DFT results

ZnSiN2 [P3m1] (-1% uniaxial strain along [0001]) was studied in PET-OMAD-S (machine-learned potential), where its lowest zone-center optical phonon frequency (negative if imaginary) equals 183.6 cm^-1.

ZrPd$_4$AuZn$_2$ [#166] (at a pressure of 2.5 GPa) was studied in DFT-PBE, where its mean atomic volume equals 16 Å³/atom.

Within BLYP, an ultrathin sheet of molybdenum(IV) telluride (MoTe$_2$) (under an in-plane biaxial strain of -3%) is found to have a WF of 4.2 eV.

Within DFT-PBEsol, YSc$_4$InN$_6$ [#8] is found to have a formation enthalpy of -1.6 eV per atom.